r2SCAN predicts that GaAl4P2As3 (I-4m2, no. 119) (+0.75% uniaxial strain along [110]) has a volume of 22 Å³ per atom.
PBEsol gives Sn2PbC (I-42d, no. 122) a volume of 25 Å³ per atom.
PBE0+SOC gives BiGaF6 (R-3) (+1% biaxial strain in the (11-20) plane) (remark: doubtful: the k-points may have missed a band edge, or a crossing of bands) a calculated band gap of 6.3 eV.
PBEsol gives TaSi2C3 (I-4m2, no. 119) a bulk modulus of 211 GPa.
GFN1-xTB (tight binding) gives B3N2As (I-4m2) (+2.25% uniaxial strain along [110]) a volume of 8 Å³ per atom.
HSE06 predicts that HfPd (P4/nmm, no. 129) (remark: without LO-TO splitting) has a highest zone-center phonon of 160 cm⁻¹.
r2SCAN gives MoMn2Al (Fm-3m, no. 225) (remark: doubtful) a magnetic moment of 1.3 μB per atom.
PBEsol+DMFT predicts that Mg2VTaN4 (P2/m) has a largest lasting moment of a d shell in the paramagnet of 1.451 μB, a largest instantaneous moment of a d shell of 2.056 μB and a mass enhancement of the quasiparticles of 3.361.
PET-MAD-S 1.6 (machine-learned potential) gives Nb4TiMo3 (P4/mmm, no. 123) a shear modulus (Hill average) of 50.54 GPa, a Young's modulus (Hill average) of 134.9 GPa, an elastic constant C11 of 240.8 GPa, an elastic constant C12 of 83.95 GPa, an elastic constant C13 of 94.59 GPa and an elastic constant C33 of 199.8 GPa.
PET-OMat-S (machine-learned potential) gives V4InGeN2 (P-6m2, no. 187) (remark: without LO-TO splitting) a highest zone-center phonon of 584 cm⁻¹.
PBEsol predicts that K2NbAsO6 (Fm-3m, no. 225) has a bulk modulus of 189 GPa.
r2SCAN predicts that Sb3AlN3P (P3m1, no. 156) has a density of states within about 0.2 eV of the Fermi level of 0.139 states/eV per atom.
LDA predicts that Cs2PtS2 (Immm, no. 71) has a hole mass (harmonic mean over directions) of 0.900 m_e.
AM05 predicts that Sc3ZnGa3Ge2 (P-62m, no. 189) has a formation energy of -0.6 eV per atom.
MACE-MPA-0 (machine-learned potential) predicts that WRu3 (Pmmn, no. 59) has an elastic Debye temperature of 450.4 K.
r2SCAN predicts that TiNb2Pt (P42/mmc, no. 131) has a resistivity from phonons at 300 K (in the basal plane) of 52.65 μΩ cm, a resistivity from phonons at 300 K (along c) of 30.10 μΩ cm, an electron-phonon coupling constant λ of 0.478 and an electrons' mean free path at 300 K of 4.204 nm.
HSE06 predicts that La2InCuSi2 (P-6m2, no. 187) has a bulk modulus of 76 GPa.
rVV10 predicts that CaSnBr4 (C2/m) has a lowest optical phonon at the zone centre (negative if imaginary) of 32.44 cm⁻¹.
HSE06+BSE gives CsTaN2 (Fd-3m, no. 227) (on the lattice of CsVN2) a refractive index at 589 nm with excitons of 2.626.
PET-OMAD-S (machine-learned potential) predicts that antiperovskite Sr3NSb has a volume of 27 Å³ per atom.
r2SCAN gives Ir2PtAl4 (R-3m, no. 166) a volume of 15 Å³ per atom.
PBEsol predicts that W2Mn3CoGa2 (I4mm, no. 107) has a density of 12.22 g/cm³, a mean distance to the nearest neighbour of 2.502 Å, a lattice constant a of 4.178 Å, a lattice constant c of 11.38 Å, a mean distance from Co to its 12 nearest neighbours of 2.653 Å and a mean distance from Mn to its 12 nearest neighbours of 2.651 Å.
M06-2X predicts that wurtzite magnesium selenide (+1.5% biaxial strain in the (11-20) plane, other dimensions held) has a calculated band gap of 5.6 eV. Measurements on unstrained MgSe (zincblende, F-43m) find a band gap of 4.0 eV.
WC gives 3C-carborundum (+4.5% biaxial strain in the (111) plane) an energy relative to the unstrained cell of 69.03 meV/atom and a mean in-plane stress, positive in tension of 21.74 GPa.